Calculated properties

## Al4AuPt (P4/mmm)
PET-MAD-S 1.6 (machine-learned potential) results
remark: doubtful: the cell and its end members may not have kept one structure
ΔH_mix relative to AuAl2 (Fm-3m) and PtAl2 (Fm-3m): -3.043 meV per atom